{"formula": "near-interface V_O–H defect in an a-HfO2/ML MoS2 stack", "case": "z = 1.1 Å into amorphous HfO2, with z = 0 at interface 1", "xc": "HSE06+D3(BJ)", "remark": "one site in one model; a metastable level; the passivant doesn't stay bonded at the defect; includes a wider rearrangement of the stack; a broken-symmetry spin state; its depth differs with its charge; this method missed its lab check", "thermodynamic charge transition level ε(0/-1) relative to the valence band maximum of monolayer MoS2 [eV]": 1.71}